First-principles data

| Crystal | Symmetry | Case | Theory | Remark | E_vac − E_CBM [eV] |
|---|---|---|---|---|---|
| BaAgSeF | P4/nmm | (100) surface, 8.6 Å film | GGA-PBEsol | - | 2.53 |
| YTaIr2Sb2 | Pmn21 | (1 0 0) surface, 11.2 Å thick | DFT-LDA | - | 3.96 |
| BeCN2 | I-42d | (110) surface, 5.4 Å film | r²SCAN | - | 1.50 |
| ordered In0.5Ga0.5As | - | (110) thin film, approximately 8 Å thick | HSE | - | 3.66 |
| Ga3AlBAs5 | Cm | (0 1 0) surface, 7.7 Å thick | PBEsol+D3(BJ) | - | 4.13 |
| NaCoF3 | Pnma | (0 0 1) surface, 10.7 Å thick | r²SCAN | not the ground state | 3.40 |
| SrIn2I4 | C2/m | (1 1 0) surface, 13.3 Å thick | r²SCAN | - | 2.57 |
| ordered InTe0.5Se0.5 | P63mc | free-standing 2D crystal, 1L | vdW-DF2 | doubtful | 5.44 |
| Cs2NaCrF6 | Fm-3m | (1 1 0) surface, 9.2 Å thick | HSE | - | 1.65 |
| RbScO2 | I-42d | (1 1 0) surface, 10.5 Å thick | r²SCAN | - | 1.22 |
| LaAl3O6 | C2/c | (0 0 1) surface, 10.9 Å thick | HSE | - | 1.79 |
| Nb2O3 | R-3 | (0001) surface, 9.6 Å thick | HSE | - | 4.23 |
| ordered LiBaP0.5Sb0.5 | P-6m2 | (11-20) surface, 4.7 Å thick | DFT-LDA | - | 2.22 |
| AgCoCl3 | Cmc21 | free-standing 2D crystal, 1L | r2SCAN+D3(BJ) | not the ground state | 5.09 |
| Sc2Se3 | P21/m | (0 1 0) surface, 7.6 Å thick | r²SCAN | - | 4.31 |
| ordered Mg0.25Cd0.5Zn0.25O | C2/m | (0 1 0) surface, 7.9 Å thick | r²SCAN | - | 4.57 |
| BiSb3Se6 | P21/m | (1 0 0) surface, 11.4 Å thick | HSE | - | 4.30 |
| Bi2Te2Se | P21/m | (0 1 0) surface, 8.7 Å thick | r²SCAN | - | 4.69 |
| ZrSnS4 | Imma | (110) surface, 10.3 Å film | optB88-vdW | - | 5.28 |
| RuSeTe | P213 | (0 0 1) surface, 12.3 Å thick | r²SCAN | - | 4.33 |
| ordered Sn0.5Ge0.5O2 | I41md | (1 1 0) surface, 9.2 Å thick | r²SCAN | - | 5.98 |
| InGa3PAs3 | R3m | (11-20) surface, 6.1 Å film | HSEsol+SOC | - | 4.62 |
| ordered Hf0.75Ti0.25S0.5Se1.5 | C2/m | free-standing 2D crystal, 2-layer | HSE06+D3 | - | 5.09 |
| ε-In2S3 | - | (10-10) surface, 5.7 Å thick | sX-LDA | - | 4.64 |